compound, space group, system, theory, computed E_g [eV], lab value
h-boron nitride, -, "uniaxial [1-100] strain of +2%, laterally clamped", HSE06@PBE, 4.70, "unstrained BN (hexagonal, P63/mmc): band gap = 6.5 eV (approximate)"
rhombohedral Al2InScO6, "R3, No. 146", -, GW (G0W0 from PBE), 5.60, -